DFT results

We ran r2SCAN meta-GGA on an O atom (bonded to 2 In and 2 Zn; 3.43 Å from the defect) at interstitial H (charge -1; as a hydroxyl; nearest metals Ga at 2.6 Å, Ga at 2.7 Å, Zn at 2.8 Å, In at 2.9 Å and In at 3.0 Å) in amorphous InGaZnO4 of low density (5.53 g/cm³) (remark: such values missed their lab check; a learned potential made the glass; metals trap two of the electrons, and in HSE06 such forms are almost never as stable as charge +1; includes a lasting rearrangement of the glass) and found that its ¹⁷O QCC (C_Q) is 1.90 MHz and its quadrupolar asymmetry parameter ηQ is 0.22.